Simulation summary

r2SCAN run on Hf5Re3Hg3 in P4/nmm finished: heat of formation = -0.3 eV/atom
r2SCAN run on PtHg2Bi in Cmce finished: heat of formation = 0.0 eV/atom
r2SCAN run on Hf3SnO7 in Pca21 finished: heat of formation = -3.3 eV/atom
PBE0 run on Na2Ca11Mg21Ga2O36 in P3m1 finished: heat of formation = -2.7 eV/atom
r2SCAN run on MnNiAs in P-62m finished: heat of formation = -0.4 eV/atom
r2SCAN run on LiPt2Ga in P4/mmm finished: heat of formation = -0.8 eV/atom
r2SCAN run on MgAl2N2 in R-3m finished: heat of formation = -1.1 eV/atom
r2SCAN run on Cd4Be3Si3O12Te in P-43n finished: heat of formation = -2.4 eV/atom